HSE12s run on Ag2GeSTe2 (space group Cmc21), (010) surface, 3.6 Å film finished: theoretical minimum direct band gap = 2.346 eV
DFT-PBEsol run on glaserite-type K3NaMo2O8 (space group P-3m1, no. 164), N-for-O substitution (N_O) (3-fold site), 1 of 24 replaced finished: total magnetic moment per cell = 1 Bohr magnetons, maximum local spin moment = 0.558 Bohr magnetons
vdW-DF-C09 run on Cd5Hg3Se6Te2 (space group P1), neutral Cd vacancy (site 4 of 5), 32-atom cell finished: theoretical energy gap between occupied and unoccupied states = 0.000 eV
DFT-r2SCAN run on La4AlSn3 (space group Pmm2), neutral La vacancy (next to 1 Al and 6 Sn), 32-atom cell finished: mean outward displacement of first-shell atoms from the defect site = 0.006 Å, maximum displacement of a host atom from its unrelaxed position = 0.136 Å
DFT-HSE06 run on tetragonal AuCu4Zn4 (space group I4/mmm, no. 139), Ag-for-Zn substitution (Ag_Zn), 1 of 12 replaced (remark: doubtful) finished: substitutional energy = 0.3 eV
DFT-r2SCAN run on orthorhombic Ba3SrO4 (space group Amm2, no. 38) finished: hole eff. mass (directional harmonic avg.) = 2.079 m0
DFT-r2SCAN run on hexagonal Sr2RuGa3(10-10) (space group P63/mmc, no. 194), 5.0 Å thin film finished: near-Fermi-level density of states (DOS, window half-width ≈ 0.2 eV) = 0.733 states/eV per atom
DFT-PBEsol run on hexagonal GdGa2(11-20) (space group P6/mmm, no. 191), 4.2 Å thin film finished: magnetic moment = 2.5 μB/atom
HSE03 run on monoclinic Zn2Ga2Al3(100) (space group C2/m, no. 12), 11.4 Å thin film (remark: doubtful: it includes the strain energy of another functional's geometry) finished: E_surf = 0.8 J/m2
rev-vdW-DF2 run on tetragonal ZnAl(110) (space group P4/mmm, no. 123), 7.9 Å thin film (remark: doubtful: it includes the strain energy of another functional's geometry) finished: E_surf = 1.0 J/m2
HISS+SOC run on monoclinic Cu2HfSe3 (space group P21/m, no. 11), sheet, number of layers: 2 finished: me* = 0.40 m0
revTPSS run on orthorhombic BaMgH4 (space group Cmcm, no. 63), Ga-for-Mg substitution (Ga_Mg), 1 of 8 replaced (remark: doubtful: it includes the strain energy of another functional's geometry) finished: substitutional energy = 2.7 eV
MACE-MPA-0 (machine-learned potential) run on monoclinic CdSnO3(010) (space group P21/m, no. 11), 6.5 Å thin film finished: E_surf = 0.9 J/m2
DFT-HSE06 run on Ti2NbC, (100) film, about 10 Å thick (on the ordered crystal's own axes), with Hf for the outermost Ti finished: work function Φ = 3.8 eV
DFT-r2SCAN run on rhombohedral CaZnSbH(11-20) (space group R3m, no. 160), 6.4 Å thin film finished: E_surf = 0.5 J/m2
PET-OMAD-S (machine-learned potential) run on CsGaBr4 (space group Pnma), (100) surface, 12.2 Å film finished: E_surf = 0.1 J/m2
DFT-HSE06 run on orthorhombic BaScAgS2Se(110) (space group Cmcm, no. 63), 3.8 Å thin film finished: average nearest-neighbour interatomic distance = 2.613 Å, slab thickness d between the centres of the outermost atoms = 3.135 Å, shortest interatomic distance d_min = 2.446 Å
DFT-r2SCAN run on rhombohedral ZnSiO3(11-20) (space group R3m, no. 160), 11.0 Å thin film finished: average nearest-neighbour interatomic distance = 1.748 Å, slab thickness d between the centres of the outermost atoms = 10.56 Å, shortest interatomic distance d_min = 1.595 Å
LDA (VWN) run on tetragonal V2MnCo9 (space group P4/mmm, no. 123), Fe-for-Co substitution (Fe_Co) (site 1 of 4), 11.1% Fe-doped (remark: doubtful: the run may have ended in a false, metastable or unconverged electronic or spin state) finished: total magnetic moment per cell = 0.000 Bohr magnetons, maximum local spin moment = 0.000 Bohr magnetons
r2SCAN+rVV10 run on orthorhombic Nb8AsP7 (space group Amm2, no. 38), Se-for-P substitution (Se_P) (site 4 of 5), 1 of 14 replaced finished: substitutional energy = 0.5 eV
DFT (LDA) run on CoGa2Al6 (space group P-62m), (10-10) surface, 11.8 Å film finished: work function Φ = 4.4 eV
DFT-r2SCAN run on orthorhombic Ga2AlN2As (space group Imm2, no. 44) finished: near-Fermi-level density of states (DOS, window half-width ≈ 0.2 eV) = 0.073 states/eV per atom
PET-OMAD-S (machine-learned potential) run on tetragonal KAuTe2(100) (space group P4/mbm, no. 127), 4.0 Å thin film finished: E_surf = 0.1 J/m2
DFT-r2SCAN run on AuHS (space group Aem2), sheet, 2 layers finished: IP = 5.0 eV